First-principles data

PBE0@PBE run on ordered Sn0.5Ge0.5S in Pmc21, #26 finished: calculated lowest direct bandgap = 2.155 eV
PET-MAD-S 1.6 (machine-learned potential) run on Mg3Cd in P63/mmc finished: average volume per atom = 21 A^3/atom